First-principles data

formula  case  functional  remark  result
N-doped amorphous In-Ga-O (one N_O, In:Ga = 2:1)  mean over 3 sites with 4 In around the replaced O  HSE06  a learned potential made the glass; not checked against measurements, and a related check on crystals missed; the RPA puts such levels lower in energy  transition level (+1/-1) below E_c 0.62 eV
C14 MgIr2  r2SCAN structure  PBEsol + Boltzmann transport with a constant mean free path  the same calculation in r2SCAN missed its lab check  apparent carrier density 1/(e·abs(⟨R_H⟩)) at 295 K 2.50 ×10²² cm⁻³; Hall mobility at 295 K normalized to a 1 nm mean free path 2.27 cm² V⁻¹ s⁻¹